Simulation summary

1. Y₂Rh₃IrSi₄ (space group P4̄m2): r2SCAN electrons per atom (filled shells, Y 4d) 2.1, band centre from the Fermi level (filled shells, Y 4d) -3.01 eV, electrons per atom (filled shells, Rh 4d) 8.4, band centre from the Fermi level (filled shells, Rh 4d) -3.51 eV, electrons per atom (filled shells, Ir 5d) 8.1, band centre from the Fermi level (filled shells, Ir 5d) -3.79 eV
2. HoVB₄ (space group Pbam): r2SCAN electrons per atom (filled shells, Ho 5d) 2.1, band centre from the Fermi level (filled shells, Ho 5d) -3.67 eV, electrons per atom (filled shells, V 3d) 3.8, band centre from the Fermi level (filled shells, V 3d) -2.24 eV, electrons per atom (filled shells, B 2p) 2.5, band centre from the Fermi level (filled shells, B 2p) -4.13 eV
3. CsCl-type ThTe: r2SCAN+rVV10 electrons per atom (filled shells, Te 5p) 4.1, band centre from the Fermi level (filled shells, Te 5p) -4.14 eV
4. AgCu₂SnF₈ (space group C2/m): r2SCAN+U electrons per atom (filled shells, Ag 4d) 9.9, band centre from the Fermi level (filled shells, Ag 4d) -2.21 eV, electrons per atom (filled shells, Cu 3d) 9.5, band centre from the Fermi level (filled shells, Cu 3d) -2.94 eV, electrons per atom (filled shells, Sn 5s) 0.5, band centre from the Fermi level (filled shells, Sn 5s) -10.02 eV
5. Sc4Au3Ga (space group R-3m): r2SCAN electrons per atom (filled shells, Ga 4p) 2.8, band centre from the Fermi level (filled shells, Ga 4p) -2.50 eV
6. Hf₄BSe₅ (space group C2/m): r2SCAN electrons per atom (filled shells, Hf 5d) 2.8, electrons per atom (filled shells, B 2p) 2.8, band centre from the Fermi level (filled shells, B 2p) -2.33 eV, electrons per atom (filled shells, Se 4p) 4.5, band centre from the Fermi level (filled shells, Se 4p) -3.35 eV
7. CaHf₅N₆ (space group C2/m): r2SCAN electrons per atom (filled shells, Hf 5d) 2.3, band centre from the Fermi level (filled shells, Hf 5d) -4.64 eV, electrons per atom (filled shells, N 2p) 4.2, band centre from the Fermi level (filled shells, N 2p) -5.33 eV
8. Rb₂SrCeO₄ (space group P2/m): r2SCAN electrons per atom (filled shells, O 2p) 5.0, band centre from the valence band top (filled shells, O 2p) -1.05 eV